Simulation summary

m-HfO2, S_O–Sr_Hf, charge -1, spin 1/2, on the O site with 3 Hf at a mean 2.08 Å, about C1 symmetry, nucleus: O with 3 Hf at 2.09 to 2.15 Å, 2.56 Å from the atom with the most spin by r2SCAN on HSE06 geometries (remark: this charge is never the stable one) -> local spin population from Voronoi analysis 0.042 electrons